Si–O bond cleavage in Si(OSiH3)F2-OSiH3 (a cluster model of SiO2) by HF2⁻ in aqueous solution, 2 added explicit waters, c(etchant) = 1 mol/L, along the associative path by r²SCAN-D4/SMD//B3LYP-D4 (remark: this method missed its lab check; the change with temperature is unreliable) -> log₁₀(k_TST/s⁻¹) per bond (80 °C, [etchant] = 1 M) 8.1
bare In0.5Ga0.5As(110) following chlorine adsorption, 11.0 × 10¹⁴ cm⁻² Cl added, removal of one surface atom as InCl2(g), 1.46 nm² slab cell by HSE06//r²SCAN+rVV10 (remark: not checked against measurements; a rebuilt layer, which a real surface needn't reach; an upper bound; the alloy is an ordered stand-in) -> ΔE_rem (minimum over sites found, any ligands supplied by the surface) 3.06 eV
breaking of the Ti-O bond in a cluster model of TiO2, TiF3-OTi(OH)3, by HF with H3O⁺ participation in the aqueous phase, extra explicit H2O: 3, etchant: 1 mol/L, preassociated, pathway: metal binds incoming ligand first by ωB97M-V/SMD//B3LYP-D4 (remark: this method missed its lab check; includes the metal's uptake of water; the metal may hold too few waters; forms with a further bridge, which can be much lower, were left out) -> ΔE_elec of the reactant complex vs. separated reactants -143.7 kJ mol⁻¹, E_el(product complex) − E_el(separated reactants) -157.7 kJ mol⁻¹
amorphous Ga-Zn oxide (Ga:Zn = 1:2), Zn atom (bonded to 4 O; 3.66 Å from the defect) at an O vacancy with one H 2.8 Å away (charge -1; as H on metal; the missing O was bonded to 3 Ga; the metals nearest to the vacant site are Ga at 1.5 Å, Ga at 1.6 Å, Ga at 2.5 Å, Zn at 3.3 Å and Zn at 3.7 Å) by DFT (r2SCAN) (remark: not checked against measurements; a learned potential made the glass; metals trap two of the electrons, and in HSE06 such forms are almost never as stable as charge +1; without the cell's charged background, about 0.2 eV higher per unit of positive charge; with the core hole its sign may differ) -> initial-state contribution to the Zn 1s binding energy shift from the average over Zn atoms in the defect-free film 0.21 eV, initial-state Zn 1s core-level shift (CLS) from the same atom's binding energy in the pristine structure 0.12 eV
beryllium monoxide in #186, B4 structure, tensile axis ∥ [10-10], uniaxial stress state by DFT-PBEsol (remark: the same calculation in r2SCAN missed its lab check) -> ideal tensile strength (ITS, first local maximum in true stress) 39.7 GPa
pristine GaN(10-10), etch step CCl4(g) → CCl3 (on 2 Ga) + Cl (on 1 Ga), where the CCl3 is held only through its Cl, with no bond from its C to the surface (CCl4 breaking its C-Cl bond), A_cell = 0.99 nm² by r²SCAN+rVV10 (remark: a structure isn't fully relaxed) -> outward dipole moment of the cell at the TS relative to the unreacted surface 0.42 e Å
the third transition state in the aqueous cleavage of the Ge-Ge bond of Ge(GeH3)(OH)2-GeH3 (a cluster model of germanium) by HF2⁻, 3 further explicit waters, etchant at 1 mol/L, associative path; at this point: H transfer by B3LYP-D4/C-PCM -> interatomic distance r(Ge-Ge) for the bond to the departing group 4.589 Å, unsigned wavenumber of the imaginary mode 938 1/cm
wurtzite aluminium nitride, (Ge_Al–Zr_Al) defect complex, energetically preferred configuration in each charge state by DD-r²SCAN (remark: not checked against measurements) -> lowest eigenvalue of the elastic dipole tensor in charge state 0 (positive for lattice expansion) 12.0 eV, middle principal value of the elastic dipole tensor P_ij at q = 0 (positive = expands the crystal) 20.7 eV, highest principal component of the elastic dipole tensor, P_max (charge state 0, positive for expansion of the host) 28.6 eV
(111) face of bare rhodium, ordered monolayer of the phosphonic acid C18H39O3P (R-PO(OH)2 → RPO3H* + ½ H2, R = octadecyl), Γ = 4.02 molecules nm⁻², 1/cell by optB88-vdW on rev-vdW-DF2 geometries (remark: this kind of calculation missed its lab check; such changes were mostly too negative; noisy by about 0.05 eV) -> change in work function after coating (Δφ) -1.79 eV
amorphous In-Ga oxide (In:Ga = 3:1), In atom (bonded to 5 O; to 6 O without the defect; 2.51 Å from the defect) at an O vacancy (charge +2; the missing O was bonded to 4 In; nearest metals In at 2.5 Å, In at 2.6 Å, In at 2.7 Å, In at 2.8 Å and Ga at 2.9 Å) by LAK on r²SCAN geometries (remark: such values missed their lab check, which had only other elements; a learned potential made the glass) -> ¹¹⁵In quadrupolar coupling constant C_Q -364 MHz
SiO2/Si(111), Si atom (bonded to 4 Si at 2.36 to 2.53 Å; 4.2 Å from the defect's centre; 7.1 Å into the Si from the interface) at interstitial H (charge -1; 8.5 Å into the Si from the interface) in a stack by PBEsol ΔSCF on HSE06 geometries (remark: atoms' shifts narrowly missed their lab check; one small model of the interface; the frozen core made Si's shifts 12% too large in test molecules) -> Si 2p core-level shift (CLS) referenced to the same atom in the defect-free cell -0.67 eV, ΔE_B^initial(Si 2p) vs. the same atom without the defect -0.58 eV, Si 2p chemical shift due to final-state effects, relative to the same atom in the defect-free system -0.09 eV
R-stacked bilayer MoS2 sliding from the AbA BcB to the AbA CaC configuration, stacking order: bottom → top, anions: uppercase by rev-vdW-DF2 (remark: not checked against measurements; this method probably binds layers somewhat too strongly) -> binding energy per area between adjacent layers 22.48 meV Å⁻², energy barrier for interlayer sliding 16.21 meV per unit cell, barrier height per unit area along the sliding path 1.870 meV Å⁻²
aminated monoclinic HfO2(001), with 3.8 bridging NH2 and 3.8 bridging OH per nm², then modified (NH2 replaced by Br: 0.9 per nm²), recoil ejection of Br from the surface, kick along the outward normal to the Br atom, which has 1 Br-Hf bond to the surface and lies 0.19 Å below the highest atom, 1.06 nm² cell at 0 K, one trajectory after a recoil of 5.912 eV by r²SCAN molecular dynamics -> E_kin,⊥ of the Br atom at 14.8 fs 5.47 eV, E_kin,⊥ of the Br atom at 28.3 fs 4.88 eV, E_kin,⊥ of the Br atom at 43.3 fs 4.35 eV, E_kin,⊥ of the Br atom at 58.3 fs 3.92 eV, E_kin,⊥ of the Br atom at 76.3 fs 3.50 eV, E_kin,⊥ of the Br atom at 92.8 fs 3.19 eV
a-HfO2 on a-InGaZn4O7, O atom (bonded to 2 Zn at 1.97 to 2.04 Å and 1 In at 2.05 Å; 2.8 Å from the defect's centre; 5.5 Å into the amorphous InGaZn4O7 from the interface) at an O vacancy (charge +2; 5.5 Å into the amorphous InGaZn4O7 from the interface) in a stack by PBEsol ΔSCF on HSE06 geometries (remark: atoms' shifts narrowly missed their lab check; one small model of the interface; includes a wider rearrangement of the stack) -> O 1s core-level shift (CLS) referenced to the same atom in the defect-free cell 0.44 eV, ΔE_B^initial(O 1s) vs. the same atom without the defect 0.49 eV, O 1s chemical shift due to final-state effects, relative to the same atom in the defect-free system -0.05 eV
interstitial Ni in amorphous Ta2O5, midgap Fermi level by PBEsol on r²SCAN geometries (remark: not checked against measurements; a learned potential made the glass) -> most stable charge state 2 e
the reaction HCOOH* → HCO* + OH* on Mo(110) precovered with 1.7 C6H6 per nm², 1.75 nm² cell by harmonic transition-state theory on r²SCAN+rVV10//rev-vdW-DF2 (remark: the same calculation in rev-vdW-DF2 missed its lab check on clean surfaces' barriers; any barrier to entering the layer is left out) -> log10 of the reactive sticking coefficient at 300 °C, neglecting site blocking by the layer 0.0
clean InP(110) surface, O atom (in CH3O; bonded to C, and to In of the surface) of the adsorbed product of the step MeOH → OMe* + H* (MeOH dissociates at a bond to H), adsorbed at an areal density of 0.68/nm² by PBEsol ΔSCF on r²SCAN+rVV10 geometries (remark: not checked against measurements; the product may have lower forms) -> O 1s core-electron binding energy shift (ΔCEBE) relative to O bonded to H and C in an isolated methanol molecule -4.47 eV
clean (110) surface of tantalum, Cl atom (bonded to 4 Ta of the surface) of reacted WCl5 (split into ClW (on Ta) and 4 × Cl (on Ta)), adsorbed at an areal density of 0.81/nm² by r²SCAN on r²SCAN+rVV10 geometries (remark: other products may be lower) -> ground-state partial charge on Cl from Bader analysis -0.71 e, Bader atomic charge q(Cl) in the core-hole final state, hole charge counted -0.16 e, change in adsorbate Bader electron population from the ground state to the core-hole state (overestimates electron transfer) 0.49
in-plane F diffusion at the Ir(111)/TiN(111) coincidence interface (Ti-terminated TiN), coincidence-site match of 16:13 surface cells, θ = 13.9°, TiN strain 0.8%, 0.8% by DFT-PBEsol (remark: the same calculation in r2SCAN missed its lab check; an idealized interface; metastable, as the host can rebuild around the defect) -> relative energy of the substitutional F–vacancy pair on Ir sites, referenced to the most stable F state there 0.97 eV
low-cristobalite SiO2 (101) facet terminated by single silanols at 4.9/nm², O atom (in C4H10BO2; bonded to B and C; one of 2 alike) of the adsorbed product of the step O-H* + B(OEt)3 → O-B(OEt)2* + EtOH, adsorbed at an areal density of 0.61/nm² by r²SCAN+rVV10 (remark: the product may have lower forms) -> r(O-B) 1.35 Å, r(O-C) 1.44 Å, height above the topmost non-hydrogen atom of the adsorbate-free surface 1.8 Å
(001) face of bare monoclinic ZrO2, ordered monolayer of the sulfonic acid C6H6O3S (R-SO3H → RSO3* + H*, R = phenyl, H* on a surface anion) by BEEF-vdW on rev-vdW-DF2 geometries (remark: not checked against measurements; the surface may rebuild to a lower form; a small difference, which magnifies errors; at one density or more, includes a rearrangement of the surface) -> reaction energy ΔE_r per molecule inserted into the monolayer (from 2.48 to 3.73 molecules/nm², negative if downhill) -1.7 eV
the product complex of the gas-phase abstraction TaBr5 + GeH3 → TaBr4 + GeH3Br, doublet by ωB97X-D3(BJ) -> Ta–Br distance (bond broken in the reaction) 2.79 Å, Mayer bond order (MBO) of the Ta–Br bond cleaved during the reaction 0.39, d(Ge–Br) for the bond formed by the reaction 2.35 Å, Mayer bond order of the new Ge–Br bond made by the reaction 0.85
hydroxylated hexagonal La2O3(0001), with 10.0 OH per nm², reaction OH* + aniline → NHPh* + H2O (surface group's replacement), 1.20 nm² cell by r²SCAN+rVV10 (remark: not checked against measurements; the product isn't quite the equation's) -> reaction energy ΔE, separated reactants → separated products 0.65 eV, E(adsorbed products) − E(separated reactants), before desorption -0.22 eV, energy of desorption of the gaseous product 0.87 eV
Ga2O3 in the amorphous state, Ga atom (with a share of the trapped electrons; neighbours O at 1.94, 1.94, 1.96 and 2.10 Å; nearest metal Ga at 2.40 Å; 1.88 Å from the defect) at an O vacancy holding one H (charge -1; as H on metal; the missing O was bonded to 3 Ga; nearest metals Ga at 1.6 Å, Ga at 1.9 Å, Ga at 2.1 Å, Ga at 3.2 Å and Ga at 3.4 Å) by HSE06 ΔSCF on r²SCAN geometries (remark: not checked against measurements; a learned potential made the glass; metals trap two of the electrons; without the cell's charged background, about 0.2 eV higher per unit of positive charge) -> ΔBE(Ga 2p) relative to the Ga mean in the defect-free film -0.26 eV